Calculated properties

1. Ag2AlBr6Cl2Ga [P1]: r²SCAN energy of mixing from AgGaClBr3 and AgAlClBr3 in the P1 structure 0.056 meV/atom